{"formula": "Ba3Tm2OsO9", "sg": "P-3m1", "xc": "r2SCAN", "remark": "4f levels left out", "total magnetic moment without the 4f contribution [μB per formula unit]": 2, "non-4f contribution to the magnetisation [T]": 0.10, "percent spin polarization at the Fermi level excluding 4f moments": 100}
{"formula": "Ba2PrOsO6", "sg": "Fm-3m", "xc": "r2SCAN", "total magnetic moment without the 4f contribution [μB per formula unit]": 0.00}